First-principles data

Within DFT-PBEsol, fcc La in Fm3̄m, No. 225 is found to have an a-axis lattice constant of 5.146 angstrom, a mass per unit volume of 6.772 g/cc, a mean distance to the closest neighbouring atom of 3.638 angstrom and a minimum distance between any two atoms of 3.638 angstrom. In the lab, it shows a = 5.303 Å (β (ccp)) and a density of 6.15 g/cm³ (fcc, 293 K).
Within DFT-PBE, S-site Br in Hf₂S in P6₃/mmc, No. 194 (1 in 8) is found to have an a-axis lattice constant of 3.378 angstrom, a lattice parameter c of 11.94 angstrom, a mean distance between the dopant and its 6 nearest neighbours of 2.748 angstrom and a ΔV_atom/V_atom of 1.014 %.